First-principles data

V4W3Mo4 in I4/mmm by DFT (r2SCAN) → mean Bader charge (V) 0.58 e, mean Bader charge (W) -0.34 e, mean Bader charge (Mo) -0.32 e
Rh3SnB in I4/mcm by DFT (r2SCAN) → mean Bader charge (Rh) -0.31 e, mean Bader charge (Sn) 0.86 e, mean Bader charge (B) 0.06 e
TaV4Mn5 in P4/mmm, tetragonal by DFT (r2SCAN) → mean Bader charge (Ta) 0.31 e, mean Bader charge (V) 0.59 e, mean Bader charge (Mn) -0.53 e
Ba3Sn2Bi2 in C2/m, monoclinic by r2SCAN+rVV10 → mean Bader charge (Ba) 1.22 e, mean Bader charge (Sn) -0.77 e, mean Bader charge (Bi) -1.07 e
Ba6PSe2Cl3 in C2/m by r2SCAN+rVV10 → mean Bader charge (Ba) 1.31 e, mean Bader charge (P) -1.98 e, mean Bader charge (Se) -1.52 e, mean Bader charge (Cl) -0.94 e
calcium metaphosphate in Cc, monoclinic by DFT (r2SCAN) → mean Bader charge (Ca) 1.70 e, mean Bader charge (P) 3.89 e, mean Bader charge (O) -1.58 e
Ag8BSe6 in Pmn21, orthorhombic by DFT (r2SCAN) → mean Bader charge (Ag) 0.31 e, mean Bader charge (B) 0.83 e, mean Bader charge (Se) -0.55 e
Y2Ir3ZnGa4 in P-4m2, tetragonal by DFT (r2SCAN) → mean Bader charge (Y) 1.81 e, mean Bader charge (Ir) -1.59 e, mean Bader charge (Zn) 0.15 e, mean Bader charge (Ga) 0.25 e
MgHfZnSn in Pmmm, orthorhombic by DFT (r2SCAN) → mean Bader charge (Mg) 1.52 e, mean Bader charge (Hf) 0.80 e, mean Bader charge (Zn) -0.87 e, mean Bader charge (Sn) -1.44 e
Sc2Ti2O5Se2 in I4/mmm, tetragonal by DFT (r2SCAN) → mean Bader charge (Sc) 1.95 e, mean Bader charge (Ti) 2.32 e, mean Bader charge (O) -1.25 e, mean Bader charge (Se) -1.14 e
Ni15Cu4Ga in P4/mmm by DFT (r2SCAN) → mean Bader charge (Ni) -0.04 e, mean Bader charge (Cu) 0.05 e, mean Bader charge (Ga) 0.46 e
Ca2RhIr3P4 in P-4m2, tetragonal by DFT (r2SCAN) → mean Bader charge (Ca) 1.41 e, mean Bader charge (Rh) -0.20 e, mean Bader charge (Ir) -0.63 e, mean Bader charge (P) -0.18 e
Co6Ga5 in C2/m, monoclinic by DFT (r2SCAN) → mean Bader charge (Co) -0.17 e, mean Bader charge (Ga) 0.20 e
NaSr3Sb2H in Immm by r2SCAN+rVV10 → mean Bader charge (Na) 0.80 e, mean Bader charge (Sr) 1.39 e, mean Bader charge (Sb) -2.08 e, mean Bader charge (H) -0.81 e
Y2NiAl7 in I41md, tetragonal by DFT (r2SCAN) → mean Bader charge (Y) 1.60 e, mean Bader charge (Ni) -3.15 e, mean Bader charge (Al) 0.09 e
TiTa3Cr8 in R3m, rhombohedral by DFT (r2SCAN) → mean Bader charge (Ti) 1.35 e, mean Bader charge (Ta) 0.67 e, mean Bader charge (Cr) -0.42 e